Q: What does DFT (PBEsol) give for La₂LuTaO₇ [Cmmm]?
A: The me* is 0.55 mₑ.